Calculations on an O vacancy with one H 4.1 Å away (charge 0; as H on metal; the missing O was bonded to 2 In and 1 Zn; the metals nearest to the vacant site are In at 1.8 Å, In at 1.9 Å, Zn at 2.2 Å, Zn at 2.5 Å and In at 3.5 Å) in amorphous InGaZnO4 of low density (5.24 g/cm³) with r²SCAN (remark: not checked against measurements; a learned potential made the glass; this form is never the stable one in HSE06) yield an rms EPR linewidth ΔB$_{rms}$ (whole pattern, In, Ga and H hyperfine structure) of 284.3 mT, a standard deviation of the full EPR spectrum due to In, Ga and H hyperfine splittings excluding the largest-contributing nucleus of 65.1 mT and an effective fraction of the ~170-atom cell over which the spin is delocalised (participation ratio) of 0.055.
With HSE06 on r2SCAN geometries, we obtain for an O vacancy (charge +1; the missing O was bonded to 2 In, 1 Ga and 1 Zn; nearest metals Ga at 2.2 Å, Zn at 2.2 Å, In at 2.4 Å, In at 2.7 Å and In at 3.2 Å) in amorphous In-Ga-Zn oxide (In:Ga:Zn = 2:1:1) (remark: not checked against measurements; a learned potential made the glass; this form is never the stable one in HSE06) an rms EPR linewidth ΔB$_{rms}$ (whole pattern, In, Ga and H hyperfine structure) of 418.0 mT, a standard deviation of the full EPR spectrum due to In, Ga and H hyperfine splittings excluding the largest-contributing nucleus of 34.4 mT and an effective fraction of the ~170-atom cell over which the spin is delocalised (participation ratio) of 0.033.
With r²SCAN, we obtain for an O vacancy holding one H (charge 0; as H on metal; the missing O was bonded to 2 Ga and 1 Zn; nearest metals Ga at 1.7 Å, Ga at 1.9 Å, Zn at 2.3 Å, Zn at 3.0 Å and Zn at 3.3 Å) in gallium zinc oxide (amorphous, 1 Ga per 1 Zn) (remark: not checked against measurements; a learned potential made the glass; it may ionize in a larger cell; this form is never the stable one in HSE06) an rms EPR linewidth ΔB$_{rms}$ (whole pattern, In, Ga and H hyperfine structure) of 44.4 mT, a standard deviation of the full EPR spectrum due to In, Ga and H hyperfine splittings excluding the largest-contributing nucleus of 26.7 mT and an effective fraction of the ~160-atom cell over which the spin is delocalised (participation ratio) of 0.057.
With HSE06 on r2SCAN geometries, we obtain for an O vacancy holding one H (charge 0; as H on metal; the missing O was bonded to 1 In and 2 Ga; nearest metals Ga at 1.7 Å, In at 2.2 Å, Ga at 2.4 Å, Ga at 3.4 Å and Ga at 3.8 Å) in amorphous mixed oxide of indium, gallium and zinc in the atomic proportions 2:3:1 (remark: not checked against measurements; a learned potential made the glass; this form is never the stable one in HSE06) an rms EPR linewidth ΔB$_{rms}$ (whole pattern, In, Ga and H hyperfine structure) of 112.3 mT, a standard deviation of the full EPR spectrum due to In, Ga and H hyperfine splittings excluding the largest-contributing nucleus of 68.9 mT and an effective fraction of the ~170-atom cell over which the spin is delocalised (participation ratio) of 0.040.
With HSE06 on r2SCAN geometries, we obtain for an O vacancy holding one H (charge 0; as H on metal; the missing O was bonded to 1 In, 1 Ga and 2 Zn; nearest metals Zn at 1.9 Å, Ga at 1.9 Å, Zn at 2.4 Å, In at 2.4 Å and Ga at 2.6 Å) in amorphous mixed oxide of indium, gallium and zinc in the atomic proportions 3:2:1 (remark: not checked against measurements; a learned potential made the glass; this form is never the stable one in HSE06) an rms EPR linewidth ΔB$_{rms}$ (whole pattern, In, Ga and H hyperfine structure) of 78.4 mT, a standard deviation of the full EPR spectrum due to In, Ga and H hyperfine splittings excluding the largest-contributing nucleus of 5.2 mT and an effective fraction of the ~170-atom cell over which the spin is delocalised (participation ratio) of 0.034.
Calculations on an O vacancy with one H 2.1 Å away (charge 0; as H on metal; the missing O was bonded to 2 In, 1 Ga and 1 Zn; the metals nearest to the vacant site are In at 1.7 Å, In at 1.8 Å, Ga at 2.5 Å, Zn at 2.6 Å and Zn at 3.2 Å) in amorphous mixed oxide of indium, gallium and zinc in the atomic proportions 2:1:3 with r²SCAN (remark: not checked against measurements; a learned potential made the glass; this form is never the stable one in HSE06) yield an rms EPR linewidth ΔB$_{rms}$ (whole pattern, In, Ga and H hyperfine structure) of 264.2 mT, a standard deviation of the full EPR spectrum due to In, Ga and H hyperfine splittings excluding the largest-contributing nucleus of 145.6 mT and an effective fraction of the ~160-atom cell over which the spin is delocalised (participation ratio) of 0.061.